Calculated properties

r2SCAN+rVV10 gives tetragonal Cu2WTe4 (space group I-42m) (temperature: 300) a κL along c at 300 K (r2SCAN-BTE) of 1.34 W/(m K). r2SCAN meta-GGA gives a (221) slab of CsCl-type NiIn (no spin) a specific surface energy of 1.19 J/m^2. Boltzmann equation in r2SCAN+U gives monoclinic KAlV3O8 (space group Cm) (temperature: 300) a r2SCAN+U average phonon linewidth-to-frequency ratio at 300 K of 2.9 % and a relative contribution of phonon coherences to the lattice thermal conductivity at 300 K (BTE, r2SCAN+U) of 9.83 %. HSE06 hybrid DFT predicts that hexagonal MgZrSe2 (space group P63/mmc) has a magnetization M of 0.00 Bohr magnetons per atom. r2SCAN+rVV10 predicts that Nd2O2(SO4) (space group C2/c) has a ΔEf of -2.97 eV/atom. r2SCAN+U predicts that NiCoO2 (space group P4/mmm) has an elastic shear modulus of 93 GPa and a modulus of elasticity of 241 GPa. r2SCAN meta-GGA predicts that monoclinic Re3CoOs (space group P21/m) has a density of 19.60 g/cm3, a cohesive energy (E_coh) of 7.11 eV/atom and a DOS at the Fermi level of 0.703 per eV per atom. r2SCAN meta-GGA gives cubic Y2Pd2O7 (space group Fd-3m) a calculated Eg (direct) of 1.74 eV. r2SCAN meta-GGA predicts that LaMgSb2 (space group Pbcm) has an ωp,a of 0.29 eV, a plasma frequency along the b axis of 1.35 eV, an unscreened plasma frequency along c of 5.63 eV and a r2SCAN plasma frequency anisotropy ωp,max/ωp,mid of 4.2. phonons alone in PBEsol, with the spins held in order, at 300 K predicts that monoclinic Mn2Fe3Al3 (space group C2/m) has a resistivity due to electron-phonon scattering at 300 K of 34.04 μΩ cm and an electron MFP for e-ph scattering ℓe-ph(300 K) of 5.3 nm. r2SCAN+rVV10 gives tetragonal Zn2PI (space group I-42d) a density of 4.75 g/cm3, a formation energy ΔEcp relative to the most competing phases of -7 meV/atom and a cohesive energy (E_coh) of 2.52 eV/atom. r2SCAN meta-GGA predicts that the (102) surface of Mo2TcSi (space group P42/mmc) has a specific surface energy of 2.71 J/m^2.